1. monoclinic BaSrPt2Al3 (#8): DFT-LDA (remark: doubtful: it includes the strain energy of another functional's geometry) excess enthalpy over a mechanical mixture of C2/m Sr2Pt2Al3 and C2/m Ba2Pt2Al3 12.67 meV atom⁻¹